Calculated properties

gaseous SnCl3(OPh)⁻, doublet, anion of: trichloro(phenoxo)tin by ωB97X-D3(BJ) -> shortest Sn–Cl bond length (central atom to ligand) 2.400 Å, longest center-to-ligand Sn–Cl distance 2.477 Å, d(Sn–O) 2.010 Å, smallest Cl–Sn–Cl bond angle 102 degrees, largest chlorine–tin–chlorine bond angle 151 degrees, minimum Cl-Sn-O angle 92 degrees
gaseous SnCl3(OAc) by PBE0-D3(BJ) -> min. d(Sn-Cl) (central atom–ligand) 2.297 Å, longest Sn–Cl distance from central atom to ligand 2.312 Å, min. d(Sn-O) (central atom–ligand) 2.097 Å, longest Sn–O distance from central atom to ligand 2.253 Å, IAO atomic charge at the Sn centre 1.45 e, central-atom Sn charge from Bader charge analysis 2.21 e